Simulation summary

monoclinic Ir₄La₇Pd (Cm) was studied in r²SCAN, where its mean Bader charge on lanthanum atoms equals 1.31 e, its mean Bader charge on iridium atoms equals -1.93 e and its mean Bader charge on palladium atoms equals -1.47 e.